Calculated properties

Within r2SCAN, KSr4P2I3 (space group P-3m1) is found to have a bulk elastic modulus of 27 GPa. Within r2SCAN, Mo₃GaSi₅ (space group P3₂21, no. 154) is found to have a bulk elastic modulus of 212 GPa.